First-principles data

coincidence interface of tetragonal MoSi2(110) with O-terminated α-quartz SiO2(0001), coincidence-site match of 9:7 surface cells, θ = 19°, SiO₂ strain 4.4%, 4% | DFT (r2SCAN) (remark: an idealized interface; the partner is strained, as a thick film wouldn't be; a lower structure may exist; the partner has distorted) | shortest Mo-O distance across the interface 1.95 Å | shortest Mo-Si distance across the interface 3.43 Å | shortest Si-O distance across the interface 1.62 Å | shortest Si-Si distance across the interface 2.95 Å